DFT results

- CaMg2BN3 (P63/mmc), -1% (0001) biaxial strain: HSE06 hybrid DFT lowest ω_opt(Γ) (< 0 if imaginary) 49.10 cm⁻¹
- Zn2GeTe4 (I-42m), uniaxial [100] strain of +1.5%: GGA-PBEsol lowest ω_opt(Γ) (< 0 if imaginary) 52.49 cm⁻¹
- Ir3Cr (Pm-3m), (110)-plane biaxial strain: +1.5%, cell clamped out of plane: GGA-PBEsol lowest ω_opt(Γ) (< 0 if imaginary) 113.7 cm⁻¹
- Pd2LaMgLi (I-4m2), +1.6% axial strain along [100] at fixed cross-section: r2SCAN meta-GGA lowest ω_opt(Γ) (< 0 if imaginary) 78.02 cm⁻¹
- NbSiBi (P4/nmm): HSE06 hybrid DFT lowest ω_opt(Γ) (< 0 if imaginary) 87.18 cm⁻¹
- delta-WC, (11-20)-plane biaxial strain: +3%, cell clamped out of plane: PET-MAD-S 1.6 (machine-learned potential) lowest ω_opt(Γ) (< 0 if imaginary) 519.5 cm⁻¹
- ScZrRuCo (F-43m): GGA-PBEsol lowest ω_opt(Γ) (< 0 if imaginary) 174.8 cm⁻¹
- AlInHgTe4 (I-4): optB88-vdW lowest ω_opt(Γ) (< 0 if imaginary) 40.48 cm⁻¹
- Al2Pt5Sc (I4/mmm): PET-OMat-S (machine-learned potential) lowest ω_opt(Γ) (< 0 if imaginary) 74.07 cm⁻¹
- Cu2NiCo (I-4m2): GGA-PBEsol lowest ω_opt(Γ) (< 0 if imaginary) 198.3 cm⁻¹
- AgNCO (P21/m): rev-vdW-DF2 lowest ω_opt(Γ) (< 0 if imaginary) 41.60 cm⁻¹
- Al3Ni (C2/m), uniaxial [100] strain of +2%: GGA-PBEsol lowest ω_opt(Γ) (< 0 if imaginary) 80.31 cm⁻¹